| formula | system | functional | remark | base-10 logarithm of the limiting high-pressure rate constant k_∞ in cm³ molecule⁻¹ s⁻¹ at 100 °C | base-10 logarithm of the limiting high-pressure rate constant k_∞ in cm³ molecule⁻¹ s⁻¹ at 200 °C | base-10 logarithm of the limiting high-pressure rate constant k_∞ in cm³ molecule⁻¹ s⁻¹ at 300 °C | base-10 logarithm of the limiting high-pressure rate constant k_∞ in cm³ molecule⁻¹ s⁻¹ at 400 °C |
|---|---|---|---|---|---|---|---|
| the gas-phase reaction Si(OCH3)3(CH2CH2CH3) + cyclo[NHSiH2NHSiH2] → Si(OCH3)2(CH2CH2CH3)(cyclo[NSiH2NHSiH2]) + CH3OH | second reactant: a molecular model of a silazane ring of two Si; surface modeled: silicon nitride | transition-state theory with Eckart tunneling on ωB97M-V//ωB97X-D3(BJ) | not checked against measurements; a structure keeps a stray imaginary mode | -32.9 | -29.5 | -27.2 | -25.5 |
| the gas-phase protolysis Al(CH3)3 + HN(CH3)2 → Al(N(CH3)2)(CH3)2 + CH4 | - | transition-state theory with Eckart tunneling on PW6B95-D3(BJ)//ωB97X-D3(BJ) | the same calculation in ωB97M-V missed its lab check on rates | -16.3 | -15.9 | -15.6 | -15.4 |
| the gas-phase protolysis Si(CH3)4 + HCOOH → Si(CH3)3(OCHO) + CH4 | - | transition-state theory with Eckart tunneling on CCSD(T)//ωB97X-D3(BJ) | the same calculation in ωB97M-V missed its lab check on rates | -39.2 | -34.0 | -30.6 | -28.1 |
| gas-phase conversion of WO2Cl2 to WO2(SiH3)Cl via silylation by SiH4 with release of HCl | - | transition-state theory with Eckart tunneling on PBE0-D3(BJ)//ωB97X-D3(BJ) | not checked against measurements | -34.2 | -29.6 | -26.6 | -24.4 |